DFT results

Q: What does RPBE give for the surface vacancy defect (V_Mo) on BCC molybdenum (110) (ideal cut) (remark: not checked against measurements)?
A: The formation energy (against the bulk) is 1.35 eV.

Q: What does r²SCAN+rVV10 with HSE06 band edges give for a La$_{\mathrm{W}}$ center in 2H-WS$_2$ (remark: the carriers may be the host's own; not converged with the cell's size; less sure for a partly filled d or f shell; this method missed its lab check)?
A: The transition level above valence band (0/-1) is 0.41 eV, the transition level below conduction band (0/-1) is 1.17 eV, the transition level above valence band (-1/-2) is 0.77 eV and the transition level below conduction band (-1/-2) is 0.81 eV.

Task: estimate the r²SCAN result for HfN [Fm-3m] (in tension along [100], other stresses relaxed) (remark: past the first instability in r2SCAN).
Answer: volume change (at 8.8% tensile strain) 6.1 %, volume change (at 10% tensile strain) 6.9 %, volume change (at 11% tensile strain) 7.6 %, volume change (at 12.5% tensile strain) 8.6 % and volume change (at 15% tensile strain) 10.2 %

Q: What does r²SCAN+rVV10 give for a short-circuited Ru(0001)/Hf$_{0.5}$Zr$_{0.5}$O$_2$(111)/Ru(0001) capacitor with a polar Pca2_1 film (6 cation planes thick, ordered alloy, hcp Ru strained to fit the film, abrupt single-domain model, polarization counted from cubic fluorite, with 1 O removed for each outermost cation at its top interface, polarized toward the top interface) (remark: not checked against measurements)?
A: The out-of-plane polarization in the film's middle as a share of the bulk's is 86 %.

Q: What does HSE06 ΔSCF on r²SCAN geometries give for a P$_{\mathrm{O}}$ center in B1 MgO (charge -1, atom: O with 6 Mg at 2.04 to 2.19 Å, 3.1 Å from the defect) (remark: such values missed their lab check)?
A: The core-level O 1s binding-energy shift (relative to the perfect crystal) is -0.70 eV.

Q: What does RPBE-D3//r²SCAN+rVV10 give for thiophene adsorbed on amorphous Si2N2O with 1.7 NH2, 3.4 OH and 3.4 NH per nm² (coverage 0.85 per nm², intact) (remark: not checked against measurements; one small patch, and a learned potential made the glass; the surface is metastable, as it has a lower form)?
A: The adsorption energy (negative if bound) is -0.53 eV.

Task: estimate the HSE06 (relaxed in HSE06) result for an interstitial O2 molecule in amorphous In-Zn oxide (In:Zn = 1:3) (at a site beside a void where it rests at charge 0 as a triplet O2 molecule, with O bonded to Zn at 2.36 Å, and O bonded to Zn at 2.31 Å) (remark: a learned potential made the glass; not checked against measurements, and a related check on crystals missed; one site in one model; includes a lasting rearrangement of the glass).
Answer: effective correlation energy U 0.42 eV

Task: estimate the r²SCAN on r²SCAN+rVV10 geometries result for intact adsorbed SiCl4 on pristine (010) facet of Pnma NiSi (smallest lattice constant b) (coverage 0.89 per nm²) (remark: the thin slab distorts; the surface is metastable, as it has a lower form; at best metastable, as a reacted form is lower).
Answer: work function with the adsorbate 4.98 eV